At the r²SCAN level, Zr on Ca's site in CaF2 (space group Fm-3m) (remark: the spin is unsure) shows a Zr local moment for q = -2 (PAW sphere) of 1.10 μB. According to GGA-PBEsol, layered hexagonal AlN co-doped with 12.5 cat% Be and 12.5 cat% Zr, held flat (stress-free, one quasi-random Al36Be6Zr6N48 cell) (remark: not checked against measurements) has an a lattice parameter of 3.318 angstrom and a lattice constant c of 4.277 angstrom. According to one-shot HSE06 on r2SCAN+rVV10 orbitals and geometries, an m-Hf0.5Zr0.5O2 (-111) slab in vacuum (P21/c, 6 cation layers) (Hf and Zr in alternate planes, 2×1 cell, bare, doped with 2 La for Hf and 1 O vacancy per 88 Å² cell, dopants in the second cation layer) (remark: not checked against measurements) has a dopant solution energy (source: hexagonal La2O3, sink: monoclinic HfO2) of 0.901 eV per La. According to DLPNO-CCSD(T)/CBS//B3LYP-D4 plus ωB97M-V/SMD solvation, the aqueous cleavage of the Si-O bond of SiH2(SiH3)-OH (a cluster model of silicon) by F⁻ (3 further explicit waters, etchant at 1 mol/L, associative path) (remark: this method missed its lab check; no saddle was found, so a constrained structure stands in for it; in ωB97M-V/SMD it lies below a neighboring minimum, so is no barrier from that side) has a free-energy change from the separated reactants to the second transition state (Si–O bond scission accompanied by hydrogen transfer) at 25 °C of 83.8 kJ/mol. According to GGA-PBEsol, adsorbed atomic H on the (111) surface of cubic Rh (metallic rhodium) (space group Fm-3m) (unreconstructed, with the B step (close-packed, with a triangular microfacet), on the vicinal (332) surface with terraces 12.3 Å wide, one H per 8.0 Å of step, with H at the step, in an hcp hollow, bonded to 1 Rh of the step's edge and 2 Rh of the terrace) (remark: not checked against measurements) has an energy relative to the most stable terrace site of 0.08 eV. According to HSE06 (relaxed in HSE06) + transition-state theory with r2SCAN prefactors, an interstitially incorporated N2 molecule in amorphous gallium-zinc oxide (Ga:Zn molar ratio of 2:1) (mean over sites beside voids) (remark: a learned potential made the glass; not checked against measurements; a lower hop is often missed; one hop doesn't show how mobile it is) has a log10 of the per-second rate of N2 relocation over the lowest barrier, 0 charge state, 100 °C of -6.9, a log10 of the per-second rate of N2 relocation over the lowest barrier, 0 charge state, 250 °C of -1.4 and a log10 of the per-second rate of N2 relocation over the lowest barrier, 0 charge state, 400 °C of 1.6. At the RPBE-D3//r2SCAN+rVV10 level, AlMe2(OiPr) adsorbed on bare GaN(10-10) (coverage 1.01 per nm², reacted: split into AlC4H10O (on Ga and N) and CH3 (on Ga), 1 Al-C bond opened) (remark: not checked against measurements; counts from the monomer, though the vapour can be largely dimers; other products may be lower) shows a reaction energy for chemisorption from the gas, with reaction at the surface (negative = exothermic) of -3.67 eV. According to harmonic transition-state theory on r2SCAN+rVV10//rev-vdW-DF2, the reaction Al(acac)I* → AlI* + acac* on Al-terminated NiAl(100) (acac: acetylacetonate) (remark: the same calculation in rev-vdW-DF2 missed its lab check on barriers) has a log10 of the forward rate coefficient in s⁻¹ at 200 °C of 1.6, a log10 of the forward rate coefficient in s⁻¹ at 300 °C of 3.7, a log10 of the forward rate coefficient in s⁻¹ at 400 °C of 5.2 and a log10 of the reverse rate constant in s⁻¹ at 300 °C, per site at unit coverages of 5.2.